DFT results

crystal & symmetry & case & theory & remark & result & experiment \\
\hline
TiMoSi2 & Pmn21 & (100) surface, 5.9 Å film & GGA-PBEsol & - & vacuum work function 4.5 eV & - \\
Ga2AlP2Sb & P3m1 & S substituting for P (next to 1 Al and 3 Ga), 1 in 8 & GGA-PBE & - & a 4.108 Å; lattice parameter c 9.939 Å; average distance from the dopant site to its 4 nearest neighbors 2.549 Å; volume change per atom 1.352 % & - \\
Hf4SeS7 & P3m1 & - & PBE+D3(BJ) & - & effective mass of electrons 0.51 mₑ & - \\
orthorhombic ordered Hf0.5Zr0.5Si(100) & No. 31 & 7.5 Å thick film & r²SCAN & doubtful: it includes the strain energy of another functional's geometry & E_surf 1.9 J m-2 & - \\
rhombohedral ordered SnSe0.5Te0.5 & No. 166 & - & GGA-PBEsol & - & a 4.332 Å; lattice parameter c 21.12 Å & - \\
rhombohedral NiO & No. 166 & substitutional fluorine impurity at the oxygen site, 1 in every 14 substituted & GGA-PBEsol & - & substitution energy 0.4 eV & - \\
monoclinic CuMgO2 & No. 11 & substitutional gallium impurity at the copper site (site 2 of 2), 1 in every 8 substituted & rev-vdW-DF2 & doubtful: it includes the strain energy of another functional's geometry & substitution energy -2.5 eV & - \\
CuAu-ordered Al0.5Ga0.5N & No. 115 & - & WC & - & calculated band gap 2.7 eV & - \\
wurtzite InP(10-10) & - & 3.6 Å thick film & LDA & - & electron affinity (EA) 3.8 eV & InP (cubic, F-43m): electron affinity 4.38 eV \\
monoclinic SnGeSi(100) & No. 12 & 12.4-Å-thick slab passivated with hydrogen & GGA-PBE & - & IP 4.2 eV & - \\
tetragonal Mo2Ta2CN & No. 119 & - & GGA-PBEsol & - & density of states within about 0.4 eV of the Fermi energy 0.457 states/eV per atom & - \\
monoclinic Ni2Fe5(100) & No. 12 & 12.2 Å thick film & MACE-MPA-0 (machine-learned potential) & - & E_surf 2.3 J m-2 & - \\
Al3As2Bi & I-4m2 & (100) surface, 6.2 Å film & GGA-PBE & - & vacuum work function 4.5 eV & - \\
trigonal ordered In0.5Ga0.5Se & No. 156 & two-dimensional structure, 2-layer-thick film & PBE+D3(BJ) & - & calculated smallest direct gap 1.088 eV & - \\
orthorhombic ordered PdGe0.5Si0.5 & No. 31 & - & PET-OMat-S (machine-learned potential) & - & lowest q = 0 optical phonon frequency ν_opt (minus sign if imaginary) 82.76 cm⁻¹ & - \\
monoclinic Zr8C3N5 & No. 8 & substitutional boron impurity at the carbon site (site 2 of 3), 1 in every 9 substituted & r²SCAN & - & density of states within about 0.4 eV of the Fermi energy 0.270 states/eV per atom & - \\
orthorhombic ordered Sn0.5Ge0.25Si0.25O2 & No. 65 & substitutional antimony impurity at the tin site, 1 in every 4 substituted & GGA-PBE & - & a 6.480 Å; length of lattice vector b 6.582 Å; lattice parameter c 6.111 Å; average distance from the dopant site to its 6 nearest neighbors 2.076 Å; volume change per atom 1.752 % & - \\
monoclinic HfSiC2 & No. 8 & substitutional gallium impurity at the silicon site (site 1 of 4), 1 in every 12 substituted & GGA-PBEsol & - & calculated widest band gap in the vicinity of the Fermi level 0.683 eV; calculated electronic gap between occupied and empty levels 0.000 eV & - \\
ordered PbSe0.5S0.5 & - & two-dimensional structure & LDA & doubtful: it includes the strain energy of another functional's geometry & alloy formation energy referenced to the corresponding PbSe and PbS sheets 0.960 meV per atom & - \\
Pb3SSe2 & Immm & neutral Se vacancy, 30-atom cell & HSE & doubtful & calculated widest band gap in the vicinity of the Fermi level 0.774 eV; calculated electronic gap between occupied and empty levels 0.774 eV & - \\
InGaAlN3 & P3m1 & - & GGA-PBE & - & single-crystal elastic constant C33 343.1 GPa; single-crystal elastic constant C44 66.97 GPa; Voigt-Reuss-Hill Poisson ratio ν_VRH 0.278; Vickers hardness (empirical model) 12.27 GPa; polycrystalline longitudinal elastic wave velocity vl 6.930 km/s; polycrystalline transverse sound velocity 3.845 km/s & - \\
MnP-type NiSi(100) & - & 5.1 Å thick film & GGA-PBEsol & - & vacuum work function 5.0 eV & NiSi (Pnma): work function 4.84 eV (approximate value) \\
rhombohedral B2O3 & No. 167 & two-dimensional structure, 2-layer-thick film & r²SCAN+rVV10 & - & IP 7.5 eV & - \\
cubic GeAs3 & No. 229 & - & GGA-PBEsol & - & incompressibility 87 GPa & - \\